{"formula": "ThCu2P2", "sg": "P-3m1", "xc": "r²SCAN", "formation enthalpy [eV per atom]": -0.88}
{"formula": "V₂SiO₅", "sg": "P1̄", "xc": "r²SCANh", "formation enthalpy [eV per atom]": -2.92}
{"formula": "Sr₇Mn₄GaSb₄O₂₄", "sg": "P1", "xc": "HSE06", "formation enthalpy [eV per atom]": -2.17}
{"formula": "Na5SnBi4", "sg": "P4/mmm", "xc": "r²SCAN+rVV10", "formation enthalpy [eV per atom]": -0.35}